- Ge1 N8 Si2 Sn1 Zn4 in #1: SCAN (remark: doubtful: it includes the strain energy of another functional's geometry) E$_{mix}$ (ref. Zn$_{2}$GeSiN$_{4}$ and Zn$_{2}$SnSiN$_{4}$, both Pc) 1.025 meV per atom